DFT results

ZnPtPdTi [#216] | DFT-r2SCAN | average Bader charge of Ti 1.60 e | average Bader charge of Pd -0.68 e | average Bader charge of Pt -1.33 e | average Bader charge of Zn 0.42 e
TcUC$_{2}$ [#62] | DFT-r2SCAN | bulk resistivity times mean free path along the axis where the product is largest 31.6 ×10⁻¹⁶ Ω m² | spin polarization of the current 11 %
Fe$_{2}$MnCl$_{8}$ [#12] | r2SCAN+U+rVV10 shifted to the HSE06 gap | refractive index along the b axis at 589 nm 1.86 | index of refraction at 589 nm for light polarized 18° from the c-axis 2.01 | principal refractive index at 589 nm (22° from a) 2.06
CdH$_{2}$Se$_{2}$O$_{8}$ [#14] | DFT-r2SCAN | hull distance 11 meV per atom | crystal binding energy relative to isolated atoms 3.44 eV/atom | crystal density 3.75 g/cc
Au$_{5}$Ba [#155] | DFT-r2SCAN | per-atom electron population of the occupied Ba(5p) states 6.0 | occupied Ba 5p band centre relative to E$_{F}$ -13.13 eV | per-atom electron population of the occupied Au(5d) states 9.8 | occupied Au 5d band centre relative to E$_{F}$ -3.86 eV
Er$_{5}$Sb$_{3}$ [#193] | r2SCAN+rVV10 | bare plasma frequency ω$_{pl}$ 2.75 eV | root-mean-square Fermi velocity 3.34 ×10⁵ m/s | ρλ 24.1 ×10⁻¹⁶ Ω m² | minimum unscreened plasma frequency 2.28 eV | maximum plasma energy ħω_p 3.50 eV | resistivity–mean free path product along the best axis 16.2 ×10⁻¹⁶ Ω m²
Sc2CrGaC [P4/mmm] | DFT-r2SCAN | optical dielectric constant (real part, 633 nm) 11 | Im(ε) at 633 nm 16
PdY$_{2}$La [#63] | DFT-r2SCAN | per-atom electron population of the occupied Pd(4d) states 9.2 | occupied Pd 4d band centre relative to E$_{F}$ -3.53 eV
Cm(HF)(BF$_{4}$)$_{2}$F [#11] | r2SCAN shifted to the HSE06 gap | n$_{∞}$ 1.40 | optical dielectric constant 1.97 | refractive index n (λ = 589 nm) 1.41 | birefringence in the long-wavelength limit 0.008 | refractive-index anisotropy at 589 nm 0.008 | V-number 130
ZrNi$_{2}$Te$_{3}$ [#11] | r2SCAN+rVV10 | EFG tensor eigenvalue V$_{zz}$ for Zr 4.92 ×10²¹ V/m² | asymmetry parameter of the electric field gradient at Zr 0.72 | Zr NQCC (absolute value) 20.9 MHz | highest NQR transition frequency for Zr 5.80 MHz
GaPt$_{2}$SrGe [#129] | DFT-r2SCAN | Ga NQCC (absolute value) 15.7 MHz | highest NQR transition frequency for Ga 7.83 MHz | EFG tensor eigenvalue V$_{zz}$ for Ge -6.81 ×10²¹ V/m² | asymmetry parameter of the electric field gradient at Ge 0.00 | Ge NQCC (absolute value) 32.3 MHz | highest NQR transition frequency for Ge 5.38 MHz
C$_{12}$H$_{12}$Cl$_{4}$N$_{10}$Zn [#2] | r2SCAN+rVV10 | per-atom electron population of the occupied H(1s) states 0.6 | VBM-referenced center of mass of the occupied H 1s partial DOS -6.24 eV | per-atom electron population of the occupied Cl(3p) states 5.7 | VBM-referenced center of mass of the occupied Cl 3p partial DOS -0.83 eV
CoIrGaAl [F-43m] | DFT-r2SCAN | per-atom electron population of the occupied Ga(4p) states 2.3 | occupied Ga 4p band centre relative to E$_{F}$ -4.79 eV | per-atom electron population of the occupied Al(3p) states 2.2 | occupied Al 3p band centre relative to E$_{F}$ -4.80 eV
Cr$_{3}$H$_{9}$S$_{2}$O$_{15}$ [#1] | r2SCAN+U+rVV10 | shortest H–O bond length 0.97 Å | shortest S–O bond length 1.46 Å | shortest Cr–O bond length 1.94 Å
SnZnAgZr [#47] | DFT-r2SCAN | bulk resistivity times mean free path along the axis where the product is largest 23.0 ×10⁻¹⁶ Ω m²
MoGdB$_{4}$ [#55] | DFT-r2SCAN | shear modulus 197 GPa | Young's modulus (Y) 454 GPa | ν 0.15 | crystal density 7.65 g/cc | B 217 GPa | universal anisotropy index A^U 0.06